Calculated properties

Al$_2$NaO$_6$Ta (R$\bar{3}$)
functional: MACE-MPA-0 (machine-learned potential)
enthalpy of formation: -2.83 eV per atom

InMg$_3$Pb$_2$Pd$_2$Ru (Amm2)
functional: PET-MAD-S 1.6 (machine-learned potential)
enthalpy of formation: -0.30 eV per atom